Computed values

r2SCAN+U shifted to the HSE06 gap predicts that CoK$_2$Cl$_2$F$_2$ in C2/m, monoclinic has a n (λ = 589 nm, E at 15° to a) of 1.57, a 589 nm refractive index for polarization 16° off the c-axis of 1.61 and a refractive index n along [010] at λ = 589 nm of 1.63. DFT-r2SCAN gives Mg2ZnGa in P4/mmm (remark: metallic, and in good metals electrons carry most of the heat) a Pugh ratio (K/G) of 4.00, a longitudinal acoustic velocity of 4.17 km/s, a S-wave velocity V$_S$ of 1.80 km/s, a Debye sound velocity v$_D$ of 2.04 km/s, a θ$_D$ of 232 K and a minimum phonon thermal conductivity of 0.63 W m⁻¹ K⁻¹. r2SCAN+rVV10 predicts that Ca4Bi2O in I4/mmm has an electron mass m* in the basal (ab) plane of 0.19 m0 and an electron effective mass along c of 1.1 m0. r2SCAN+U predicts that NpNa$_3$O$_4$ in Fmmm, orthorhombic has a largest sphere-integrated spin magnetic moment of 1.72 μB.